First-principles data

crystal, case, method, remark, result
elementary step SiCl₂* → SiCl* + Cl* on the Si-terminated (011) surface of PtSi (axes b < a < c), -, harmonic transition-state theory on r²SCAN+rVV10//rev-vdW-DF2, the same calculation in rev-vdW-DF2 missed its lab check on barriers, "base-10 logarithm of the forward reaction rate constant in s⁻¹ at 200 °C 9.1; base-10 logarithm of the forward reaction rate constant in s⁻¹ at 300 °C 9.8; base-10 logarithm of the forward reaction rate constant in s⁻¹ at 400 °C 10.2; log10 of the site-normalized backward rate constant in s⁻¹ at unit coverages, 300 °C 4.4; log₁₀ of the surface reaction probability per collision from the gas phase at 300 °C 0.0"
surface reaction CH₂CHCH₂(ads) + O(ads) → CH₂CHCH(ads) + OH(ads) on Ir(211), -, harmonic transition-state theory on rev-vdW-DF2, this method missed its lab check on barriers, "log10 of the forward rate constant in s⁻¹ at 200 °C, per site at unit coverages -4.2; log10 of the forward rate constant in s⁻¹ at 300 °C, per site at unit coverages -1.2; log10 of the forward rate constant in s⁻¹ at 400 °C, per site at unit coverages 0.9; log10 of the site-normalized backward rate constant in s⁻¹ at unit coverages, 300 °C 0.9"
surface reaction CH₃N(C)CH₂CNCH₂(ads) + O(ads) → CH₃N(C)CH₂CNCH(ads) + OH(ads) on Ni(111), -, harmonic transition-state theory on RPBE//rev-vdW-DF2, -, "log10 of the forward rate constant in s⁻¹ at 200 °C, per site at unit coverages -0.4; log10 of the forward rate constant in s⁻¹ at 300 °C, per site at unit coverages 2.0; log10 of the forward rate constant in s⁻¹ at 400 °C, per site at unit coverages 3.7; log10 of the site-normalized backward rate constant in s⁻¹ at unit coverages, 300 °C 2.4"
the reaction (CH3)2NNH2* → CH3N(CH3)NH* + H* on N-terminated ε-TaN(10-11), -, harmonic transition-state theory on r²SCAN+rVV10//rev-vdW-DF2, the same calculation in rev-vdW-DF2 missed its lab check on barriers, "base-10 logarithm of the forward reaction rate constant in s⁻¹ at 200 °C 9.8; base-10 logarithm of the forward reaction rate constant in s⁻¹ at 300 °C 10.4; base-10 logarithm of the forward reaction rate constant in s⁻¹ at 400 °C 10.7; log10 of the site-normalized backward rate constant in s⁻¹ at unit coverages, 300 °C -3.7; log₁₀ of the surface reaction probability per collision from the gas phase at 300 °C 0.0"
the reaction NHN* → NH* + N* on Mo(321), -, harmonic transition-state theory on rev-vdW-DF2, this method missed its lab check on barriers, "base-10 logarithm of the forward reaction rate constant in s⁻¹ at 200 °C 12.4; base-10 logarithm of the forward reaction rate constant in s⁻¹ at 300 °C 12.6; base-10 logarithm of the forward reaction rate constant in s⁻¹ at 400 °C 12.6; log10 of the site-normalized backward rate constant in s⁻¹ at unit coverages, 300 °C -6.8"
the reaction SiClCH3* → SiCH3* + Cl* on Co/Si-terminated CoSi(100), -, harmonic transition-state theory on optB88-vdW//rev-vdW-DF2, the same calculation in rev-vdW-DF2 missed its lab check on barriers, "base-10 logarithm of the forward reaction rate constant in s⁻¹ at 200 °C 11.1; base-10 logarithm of the forward reaction rate constant in s⁻¹ at 300 °C 11.4; base-10 logarithm of the forward reaction rate constant in s⁻¹ at 400 °C 11.6; log10 of the site-normalized backward rate constant in s⁻¹ at unit coverages, 300 °C 12.2"
elementary step CH₃N(CH)CH₃* + * → CH₃N(C)CH₃* + H* on W(110), -, harmonic transition-state theory on optB88-vdW//rev-vdW-DF2, the same calculation in rev-vdW-DF2 missed its lab check on barriers, "base-10 logarithm of the forward reaction rate constant in s⁻¹ at 200 °C 10.0; base-10 logarithm of the forward reaction rate constant in s⁻¹ at 300 °C 10.6; base-10 logarithm of the forward reaction rate constant in s⁻¹ at 400 °C 11.1; log10 of the site-normalized backward rate constant in s⁻¹ at unit coverages, 300 °C 4.7"
the reaction Rh(CH2CHCH2)(CH2CCH2)* → Rh(CH2CHCH2)* + CH2CCH2* on Si-terminated MnP-type RhSi(011) (axes b < a < c), -, harmonic transition-state theory on rev-vdW-DF2, this method missed its lab check on barriers, "base-10 logarithm of the forward reaction rate constant in s⁻¹ at 200 °C 3.4; base-10 logarithm of the forward reaction rate constant in s⁻¹ at 300 °C 5.1; base-10 logarithm of the forward reaction rate constant in s⁻¹ at 400 °C 6.3; log10 of the site-normalized backward rate constant in s⁻¹ at unit coverages, 300 °C 5.0"
the reaction SiCl2SiCl3* → SiCl3* + SiCl2* on Si-terminated NbSi2(10-12), -, harmonic transition-state theory on optB88-vdW//rev-vdW-DF2, the same calculation in rev-vdW-DF2 missed its lab check on barriers; the saddle has no imaginary mode on a rigid slab, "base-10 logarithm of the forward reaction rate constant in s⁻¹ at 200 °C 6.8; base-10 logarithm of the forward reaction rate constant in s⁻¹ at 300 °C 7.8; base-10 logarithm of the forward reaction rate constant in s⁻¹ at 400 °C 8.5; log10 of the site-normalized backward rate constant in s⁻¹ at unit coverages, 300 °C 4.8"
the reaction CH3N(CH2)CHO* → CH3NCHO* + CH2* on Cu(111), -, harmonic transition-state theory on rev-vdW-DF2, this method missed its lab check on barriers, "base-10 logarithm of the forward reaction rate constant in s⁻¹ at 200 °C 1.0; base-10 logarithm of the forward reaction rate constant in s⁻¹ at 300 °C 3.1; base-10 logarithm of the forward reaction rate constant in s⁻¹ at 400 °C 4.6; log10 of the site-normalized backward rate constant in s⁻¹ at unit coverages, 300 °C 4.8"
reaction Ru(CH2CHCHCH2)(PhEt)* + O* → Ru(CH2CHCHCH)(PhEt)* + OH* on Ru(0001), PhEt: ethylbenzene, harmonic transition-state theory on rev-vdW-DF2, this method missed its lab check on barriers, "log10 of the forward rate constant in s⁻¹ at 200 °C, per site at unit coverages -1.6; log10 of the forward rate constant in s⁻¹ at 300 °C, per site at unit coverages 0.9; log10 of the forward rate constant in s⁻¹ at 400 °C, per site at unit coverages 2.7; log10 of the site-normalized backward rate constant in s⁻¹ at unit coverages, 300 °C -0.8"
the reaction SiF2CH3* → SiFCH3* + F* on Ni/Si-terminated NiSi(111), -, harmonic transition-state theory on RPBE//rev-vdW-DF2, -, "base-10 logarithm of the forward reaction rate constant in s⁻¹ at 200 °C 3.6; base-10 logarithm of the forward reaction rate constant in s⁻¹ at 300 °C 5.1; base-10 logarithm of the forward reaction rate constant in s⁻¹ at 400 °C 6.2; log10 of the site-normalized backward rate constant in s⁻¹ at unit coverages, 300 °C 2.7"